Crystal & Space group & Case & Method & Calculated band gap [eV] \\
\hline
TaNb$_2$P$_3$ & C2 & - & DFT-PBEsol & 0.00 \\
Bi$_2$InGaO$_6$ & P$\bar{6}$m2 & at 6 gigapascals & DFT (LDA) & 1.21 \\